Computed values

According to HSE06, Ag3 La2 Mg3 Y1 in Amm2, No. 38 (remark: doubtful: it includes the strain energy of another functional's geometry) has a ΔE_mix vs. P-62m MgLaAg and P-62m MgYAg of 3.433 meV per atom.